First-principles data

According to r2SCAN, orthorhombic AuCu5La6 in Immm has a states at Fermi level with spin-orbit coupling of 0.75 per eV per atom. At the r2SCAN level, cubic AgAlScY in F-43m shows a plasma frequency of 3.24 eV, a rms Fermi velocity of 3.98 ×10⁵ m/s and a resistivity times mean free path of 19.4 ×10⁻¹⁶ Ω m². At the r2SCAN level, tetragonal CNiRu2Sc in P4/mmm shows a colour CIELAB (L*) of 76, a colour CIELAB (a*) of 2, a colour CIELAB (b*) of 1 and a colour CIELAB (C*) of 2. According to r2SCAN, tetragonal AsScTi in I4/mmm has a largest spin moment within a sphere of 0.61 μB.